{"compound": "zinc-blende GaAs", "space_group": "F-43m", "system": "B on Ga's site next to O on As's site", "method": "r2SCAN", "ΔE relative to the closest pair (lowest found, q = +1, d = 4.7 Å) [eV]": 0.09}
{"compound": "3C-SiC", "system": "defect pair of P at the Si position and P at the Si position", "method": "r2SCAN", "ΔE relative to the closest pair (lowest found, q = +2, d = 4.36 Å) [eV]": -0.17}